DFT results

Task: estimate the r2SCAN, an upper bound result for monoclinic AlF5Ge in P21.
Answer: polar well depth -2.9 meV/atom and polarisation reversal barrier 50.7 meV/atom

Task: estimate the optB86b-vdW result for triclinic Hg2I6Pb in P1.
Answer: polar well depth -2.2 meV/atom and polarisation reversal barrier 9.4 meV/atom